According to r²SCAN, triclinic C15H16N2O4S (P-1) has a band gap Eg neglecting spin-orbit coupling (r2SCAN) of 3.37 eV. At the r²SCAN level, cubic Fe5Co3 (Im-3m) shows an average QTAIM atomic volume of Fe of 11.1 Å³ and an average QTAIM atomic volume of Co of 11.9 Å³. At the HSE06 with spin–orbit coupling level, monoclinic Bi3InSn2Se8 (C2/m) shows an electron effective mass of 0.16 m0. At the r2SCAN+U level, tetragonal Cs3Cu2F7 (I4/mmm) shows a cesium 5p occupation number per atom of 5.9, a DOS-weighted average of E − E_VBM over occupied Cs 5p states of -5.90 eV, a copper 3d occupation number per atom of 9.1, a DOS-weighted average of E − E_VBM over occupied Cu 3d states of -3.44 eV, a fluorine 2p occupation number per atom of 5.8 and a DOS-weighted average of E − E_VBM over occupied F 2p states of -2.60 eV. According to r²SCAN, tetragonal SrAu2InAl (I-4m2) has a cell volume per atom of 23.2 Å³/atom. According to r²SCAN, MnAu4Al (C2/m) has a volume dependence of the magnetic moment, ∂ln m/∂ln V of 0.33 and a K of 137 GPa. At the r²SCAN level, Ti4Nb3Al9 (P4/mmm) shows a ħω_p of 3.13 eV, an rms band velocity at the Fermi level of 3.12 ×10⁵ m/s, an interconnect figure of merit ρλ of 17.5 ×10⁻¹⁶ Ω m², an ωp,min of 3.03 eV, a largest principal plasma frequency of 3.17 eV and a ρλ product along the best axis of 16.6 ×10⁻¹⁶ Ω m². At the r2SCAN+rVV10 level, tetragonal HoZrSb (I4/mmm) shows a mean Bader effective charge QB of Ho of 1.38 e, a mean Bader effective charge QB of Zr of 0.57 e and a mean Bader effective charge QB of Sb of -1.94 e.